DD-PBE0 on HSE06 geometries predicts that a molybdenum interstitial defect (Mo(i)) in corundum (alumina) (charge +2, spin 1, about S6 symmetry, nucleus: Mo with 6 O at 2.07 Å and 2 Al at 2.30 Å, part of the defect and with the most spin) has a site spin magnetisation (Voronoi-cell integration) of 1.554 electrons.

DD-PBE0 on HSE06 geometries predicts that a scandium–nitrogen defect pair (Sc(Hf)–N(O)) in polar orthorhombic hafnium oxide [Pca21] (charge +3, spin 1/2, on the O site with 3 Hf at a mean 2.10 Å, about C1 symmetry, nucleus: Hf with 7 O at 2.08 to 2.30 Å, 3.05 Å from the atom with the most spin) (remark: the electron may be partly the host's own) has a site spin magnetisation (Voronoi-cell integration) of 0.010 electrons.

HSE06 gives a rhodium interstitial defect (Rh(i)) in β-silicon nitride [P63/m] (charge +2, spin 1/2, about Ci symmetry, nucleus: Si with 4 N at 1.72 to 1.80 Å, 3.45 Å from the atom with the most spin, mean of 2 alike) a site spin magnetisation (Voronoi-cell integration) of 0.000 electrons.

r2SCAN on HSE06 geometries predicts that an indium–aluminum defect pair (In(Sn)–Al(Sn)) in rutile tin dioxide (charge -1, spin 1/2, about Cs symmetry, nucleus: Sn with 6 O at 2.06 to 2.10 Å, 3.56 Å from the atom with the most spin) has a site spin magnetisation (Voronoi-cell integration) of -0.001 electrons.

r2SCAN on HSE06 geometries predicts that an oxygen–selenium defect pair (O(i)–Se(Si)) in Si (silicon) (charge +1, spin 1/2, about Cs symmetry, nucleus: Si with 4 Si at 2.35 to 2.37 Å, 5.82 Å from the atom with the most spin, mean of 2 alike) (remark: probably depends on the cell's size) has a site spin magnetisation (Voronoi-cell integration) of 0.007 electrons.

r2SCAN on HSE06 geometries predicts that a substitutional cobalt impurity (Co(C)) in diamond (carbon) (charge -1, spin 1, about C3v symmetry, nucleus: C with 4 C at 1.54 to 1.56 Å, 2.94 Å from the atom with the most spin, mean of 3 alike) has a site spin magnetisation (Voronoi-cell integration) of 0.013 electrons.

r2SCAN on HSE06 geometries predicts that substitutional rhenium on the silicon site (Re(Si)) in 4H-silicon carbide (4H polytype, charge +2, spin 1/2, on the quasi-cubic site of Si, about C1 symmetry, nucleus: Re with 4 C at 1.94 to 1.95 Å, part of the defect and with the most spin) has a site spin magnetisation (Voronoi-cell integration) of 0.684 electrons.

r2SCAN on HSE06 geometries predicts that a vacancy–tin defect pair (V(Ga)–Sn(Ga)) in GaAs (gallium arsenide) (charge -1, spin 1/2, about C1 symmetry, nucleus: As with 3 Ga at 2.45 to 2.46 Å, with the most spin) (remark: probably depends on the cell's size; sensitive to the k-mesh) has a site spin magnetisation (Voronoi-cell integration) of 0.391 electrons.

r2SCAN on HSE06 geometries predicts that a vacancy–carbon defect pair (V(P)–C(P)) in InP (indium phosphide) (charge +1, spin 1/2, about Cs symmetry, nucleus: P with 4 In at 2.54 to 2.59 Å, 2.54 Å from the atom with the most spin, mean of 2 alike) (remark: this charge is never the stable one) has a site spin magnetisation (Voronoi-cell integration) of 0.030 electrons.

HSE06 gives F on O's site next to F on O's site in monoclinic ZrO2 [P21/c] (charge +1, spin 1/2, on the O site with 3 Zr at a mean 2.09 Å and the O site with 3 Zr at a mean 2.09 Å, about C1 symmetry, nucleus: F with 3 Zr at 2.15 to 2.29 Å, part of the defect, 2.21 Å from the atom with the most spin) a site spin magnetisation (Voronoi-cell integration) of 0.046 electrons and a Np↑ − Np↓ in the atom's PAW sphere of 0.007 electrons.

r2SCAN on HSE06 geometries predicts that a vacancy–titanium defect pair (V(O)–Ti(Hf)) in hafnon (hafnium silicate) (charge +1, spin 1/2, about Cs symmetry, nucleus: Si with 4 O at 1.62 to 1.63 Å, 3.46 Å from the atom with the most spin) has a site spin magnetisation (Voronoi-cell integration) of 0.002 electrons.

DD-PBE0 on HSE06 geometries predicts that a tungsten–aluminum defect pair (W(Hf)–Al(Hf)) in HfZrO4 (HZO) [Pc] (polar orthorhombic phase, Hf and Zr in alternate (001) planes, charge -2, spin 3/2, about C1 symmetry, nucleus: Hf with 7 O at 2.03 to 2.27 Å, 3.41 Å from the atom with the most spin) has a site spin magnetisation (Voronoi-cell integration) of 0.007 electrons.

HSE06 predicts that interstitial Zn in zinc-blende SiGe [F-43m] (an ordered alloy, charge +1, spin 1/2, about Td symmetry, nucleus: Si with 4 Ge at 2.41 to 2.47 Å and 1 Zn at 2.50 Å, 2.5 Å from the atom with the most spin, mean of 4 alike) has a site spin magnetisation (Voronoi-cell integration) of 0.023 electrons, a spin-up minus spin-down s occupation in the atom's PAW sphere of 0.006 electrons, a Np↑ − Np↓ in the atom's PAW sphere of -0.003 electrons and a d-orbital spin population in the atom's PAW sphere of 0.006 electrons.

PBEsol on HSE06 geometries predicts that a molybdenum–gallium defect pair (Mo(In)–Ga(In)) in c-indium oxide (charge +1, spin 1, on the In site with 6 O at a mean 2.18 Å and the In site with 6 O at a mean 2.19 Å, about C1 symmetry, nucleus: Mo with 6 O at 2.00 to 2.17 Å, part of the defect and with the most spin) (remark: not a gapped ground state in this method) has a site spin magnetisation (Voronoi-cell integration) of 1.306 electrons.

DD-PBE0 on HSE06 geometries predicts that substitutional osmium on the titanium site (Os(Ti)) in rutile titanium dioxide [P42/mnm] (charge 0, spin 1, about D2h symmetry, nucleus: Ti with 6 O at 1.91 to 2.00 Å, 3.59 Å from the atom with the most spin, mean of 4 alike) has a site spin magnetisation (Voronoi-cell integration) of 0.022 electrons.

PBEsol on HSE06 geometries gives a chromium interstitial defect (Cr(i)) in Ge (germanium) (at the measured lattice, charge +1, spin 5/2, about Td symmetry, nucleus: Ge with 4 Ge at 2.45 Å, 4.71 Å from the atom with the most spin, mean of 12 alike) a site spin magnetisation (Voronoi-cell integration) of 0.009 electrons.

HSE06 gives Hf on Al's site next to interstitial H in wurtzite AlN [P63mc] (charge -1, spin 1/2, about C1 symmetry, nucleus: Hf with 1 H at 1.86 Å and 4 N at 2.03 to 2.15 Å, part of the defect and with the most spin) a site spin magnetisation (Voronoi-cell integration) of 0.314 electrons, a spin-up minus spin-down s occupation in the atom's PAW sphere of 0.004 electrons, a Np↑ − Np↓ in the atom's PAW sphere of 0.014 electrons and a d-orbital spin population in the atom's PAW sphere of 0.183 electrons.

HSE06 predicts that a nitrogen–calcium defect pair (N(O)–Ca(Y)) in cubic yttrium oxide [Ia-3] (charge -1, spin 1/2, on the Y site with 6 O at a mean 2.28 Å, about C1 symmetry, nucleus: Y with 1 N at 2.27 Å and 5 O at 2.27 to 2.33 Å, 2.27 Å from the atom with the most spin) has a site spin magnetisation (Voronoi-cell integration) of -0.005 electrons, a spin-up minus spin-down s occupation in the atom's PAW sphere of -0.002 electrons, a Np↑ − Np↓ in the atom's PAW sphere of -0.005 electrons, a d-orbital spin population in the atom's PAW sphere of -0.006 electrons and a f-orbital spin population in the atom's PAW sphere of 0.003 electrons.